First-principles data

Calculations on a Σ19 (116)[1-10] symmetric tilt bicrystal of bcc Mo with Ni at the grain boundary (boundary loaded with 1.63 solute atoms per nm²) with RPBE (remark: the same calculation in r2SCAN missed its lab check) yield a solute segregation energy from its most stable site in bulk Mo to the most favourable segregation site (negative for exothermic segregation) of -1.51 eV.